When InGa3Sb2As2 (Pmm2) is calculated with DFT-LDA, the density of states within about 0.4 eV of the Fermi level is 0.050 states/eV per atom and the energy of mixing from InGa3As4 and InGa3Sb4 in the Pmm2 structure is 25.99 meV/atom.
When Ba2Sr2Cd4Si3Ge (I4mm) (on the lattice of Ba2Sr2Mg4Si3Ge) is calculated with HSE06 hybrid DFT, the density of states within about 0.4 eV of the Fermi level is 0.124 states/eV per atom.
We ran DFT-LDA on Sn3VS7Te (P3m1, No. 156) (using the Sn3ZrS7Te cell parameters) and found that its density of states within about 0.4 eV of the Fermi level is 0.263 states/eV per atom, its spin polarisation near the Fermi level is 64.56 % and its largest spin moment on one atom is 1.394 μB.
We ran HSE06 hybrid DFT on Co2AgAl2 intermetallic (C2/m, No. 12) and found that its density of states within about 0.4 eV of the Fermi level is 0.225 states/eV per atom, its spin polarisation near the Fermi level is 9.24 % and its largest spin moment on one atom is 1.938 μB.
When LiCuZn2 intermetallic (Immm, No. 71) is calculated with vdW-DF2, the density of states within about 0.4 eV of the Fermi level is 0.296 states/eV per atom.
When CoNiCuIn intermetallic (Pmmm, No. 47) is calculated with optB86b-vdW, the density of states within about 0.4 eV of the Fermi level is 1.076 states/eV per atom, the spin polarisation near the Fermi level is -50.49 % and the largest spin moment on one atom is 0.957 μB.
When Hf3Rh2Cu intermetallic (P4/mmm, No. 123) is calculated with vdW-DF-cx, the density of states within about 0.4 eV of the Fermi level is 0.767 states/eV per atom.
We ran HSE12s on Ag4Cu intermetallic (Fmmm, No. 69) and found that its density of states within about 0.4 eV of the Fermi level is 0.228 states/eV per atom.
When HfTa2C3 (hafnium tantalum carbide) (P-3m1, No. 164) is calculated with GGA-PBEsol (remark: doubtful), the density of states within about 0.4 eV of the Fermi level is 0.263 states/eV per atom.
When Mg4Pd6SbAs (C2/m, No. 12) is calculated with GGA-PBEsol, the density of states within about 0.4 eV of the Fermi level is 0.350 states/eV per atom, the shear modulus (Hill average) is 34.43 GPa, the Young's modulus (Hill average) is 94.20 GPa, the highest zone-centre vibration of the computed cell is 290.7 cm⁻¹, the energy of mixing from Mg2Pd3Sb and Mg2Pd3As in the P-3m1 structure is 0.141 meV/atom and the Poisson's ratio (Hill average) is 0.368.
When NbWRu6Si4 (niobium tungsten ruthenium silicide) (I4/mmm, No. 139) (uniaxial strain ∥ [001]: +1%, transverse dimensions constant) is calculated with HSE06 hybrid DFT, the density of states within about 0.4 eV of the Fermi level is 0.350 states/eV per atom.
When Sc3HfZr2Ni6 intermetallic (C2/m, No. 12) is calculated with GGA-PBEsol (remark: doubtful: the cells may differ in a second way, such as a distortion that only some of them made, so their differences needn't come from the stated change), the density of states within about 0.4 eV of the Fermi level is 0.887 states/eV per atom and the highest zone-centre vibration of the computed cell is 240.1 cm⁻¹.
When MgNbN2 (R-3m) is calculated with GGA-PBEsol, the density of states within about 0.4 eV of the Fermi level is 0.334 states/eV per atom and the highest zone-centre vibration of the computed cell is 677.3 cm⁻¹.
When HfZr2TiN2 (hafnium zirconium titanium nitride) (Amm2, No. 38) is calculated with AM05, the density of states within about 0.4 eV of the Fermi level is 0.523 states/eV per atom.
We ran r2SCAN meta-GGA on CaGa2 intermetallic (P6_3/mmc, No. 194) and found that its density of states within about 0.4 eV of the Fermi level is 0.128 states/eV per atom.
When WTiC2 (tungsten titanium carbide) (P-6, No. 174) is calculated with GGA-PBEsol, the density of states within about 0.4 eV of the Fermi level is 0.622 states/eV per atom, the shear modulus (Hill average) is 66.76 GPa, the Young's modulus (Hill average) is 185.3 GPa, the elastic constant C11 is 304.2 GPa, the elastic constant C12 is 239.6 GPa and the elastic constant C13 is 234.0 GPa.